Calculated properties

compound	symmetry	system	theory	remark	result
(100)-oriented tetragonal ReFeSr2O6 surface	-	5.5-Å-thick slab	DFT-PBEsol	doubtful	work function 3.8 eV
orthorhombic Pd4Co2Fe2As3P	Fmm2, no. 42	-	MACE-MPA-0 (machine-learned potential)	-	formation energy -0.4 eV per atom
trigonal PuCs2Cl6	P-3m1, no. 164	Se-for-Cl substitution, 1 of 18 replaced	MACE-MPA-0 (machine-learned potential)	-	substitution energy 2.5 eV
Sr2PbO4-type SnCd2O4	-	Ni-for-Sn substitution, 1 of 4 replaced	PBEsol+DMFT	-	largest lasting moment of a d shell in the paramagnet 0.024 μB; largest instantaneous moment of a d shell 1.189 μB
MoO2	-	(110) film, about 10 Å thick, with Se for the outermost O	DFT-HSE06	-	calculated band gap 0.0 eV
CsAlTe3	P21/c	neutral Te interstitial, 40-atom cell	M08-SO	-	calculated widest gap near the Fermi level 3.815 eV; calculated gap between filled and empty levels 3.815 eV
half-Heusler CoNbGe	-	Zr-for-Nb substitution, 1 of 8 replaced	DFT-PBEsol	-	substitution energy 0.0 eV
orthorhombic Sn4PtIrSr2	Amm2, no. 38	-	DFT-r2SCAN	-	volume 25 Å³ per atom
cubic CmO	Fm-3m, no. 225	-	DFT-PBEsol	not the ground state	lattice constant a 4.887 Å; density 14.97 g/cm³; mean distance to the nearest neighbour 2.443 Å; mean distance from Cm to its 6 nearest neighbours 2.443 Å
tetragonal RuPd3La2Ge4	P-4m2, no. 115	neutral Ge-site vacancy (site 1 of 3), calculated in a cell of 30 atoms	DFT-r2SCAN	-	density of states within about 0.4 eV of the Fermi level 0.502 states/eV per atom
tetragonal Al4AgPt3Sr2	P-4m2, no. 115	-	OFR2	-	density of states within about 0.4 eV of the Fermi level 0.532 states/eV per atom
(11-20)-oriented hexagonal CuBaSi surface	P-6m2, no. 187	8.2-Å-thick slab	DFT (LDA)	-	density of states within about 0.2 eV of the Fermi level 0.778 states/eV per atom